DFT results

With harmonic transition-state theory on optB88-vdW//rev-vdW-DF2, we obtain for the decomposition of surface-bound CH$_2$CH$_2$I to surface-bound CH$_2$ICH and hydrogen adatom on Ru(0001) (remark: the same calculation in rev-vdW-DF2 missed its lab check on barriers; only an estimate, as no saddle converged; a reactant or product has no intact minimum) a log10 of the backward rate constant in s⁻¹ (300 °C, per site at unit coverages) of 10.3.

With harmonic transition-state theory on optB88-vdW//rev-vdW-DF2, we obtain for the surface reaction TaCl* + H* → Ta* + HCl* on the Al-terminated Al$_3$Ta(110) surface (remark: the same calculation in rev-vdW-DF2 missed its lab check on barriers) a log10 of the backward rate constant in s⁻¹ (300 °C, per site at unit coverages) of 12.1.

With harmonic transition-state theory on optB88-vdW//rev-vdW-DF2, we obtain for the surface reaction NH$_3$(ads) + O(ads) → NH$_2$(ads) + OH(ads) on Rh(211) (remark: the same calculation in rev-vdW-DF2 missed its lab check on barriers) a log10 of the backward rate constant in s⁻¹ (300 °C, per site at unit coverages) of 3.1.

With harmonic transition-state theory on rev-vdW-DF2, we obtain for the reaction SiBr3I* → SiBr2I* + Br* on Si-terminated tetragonal MoSi2(112) (remark: this method missed its lab check on barriers) a log10 of the backward rate constant in s⁻¹ (300 °C, per site at unit coverages) of 1.4 and a log10 of the reaction probability per collision from the gas (300 °C) of 0.0.